- cubic BN (space group No. 216), defect pair of C at the N position and the B vacancy, charge 0, spin 1, about C3v symmetry, nucleus: B with 4 N at 1.53 to 1.58 Å, 1.53 Å from the atom with the most spin, mean of 3 alike: HSE06 (remark: in a test radical the isotropic part was over 25% off the all-electron value) boron-11 hyperfine tensor eigenvalue closest to zero -5.84 MHz, ¹¹B principal hyperfine component A2 (intermediate in magnitude) -9.01 MHz, ¹¹B hyperfine tensor eigenvalue of largest magnitude -9.80 MHz, core-polarization contribution to the ¹¹B isotropic hyperfine coupling constant 0.85 MHz